Calculated properties

PBE0-D3(BJ)//ωB97X-D3(BJ) gives the gas-phase dissociation SnCpMe3 → SnCpMe2 + CH3 (remark: not checked against measurements) a bond dissociation energy (BDE) at 0 K of 2.80 eV.

LAK on r2SCAN geometries predicts that an O atom (bonded to 1 In, 1 Ga and 1 Zn at 1.89 to 2.16 Å) in amorphous phase of InGaZnO₄ (3 K/ps quench) (defect-free, quenched sample 8) (remark: such values missed their lab check; a learned potential made the glass; the sign means little, as η is near 1) has an electric quadrupole coupling constant C_Q of the O-17 nucleus of -3.78 MHz.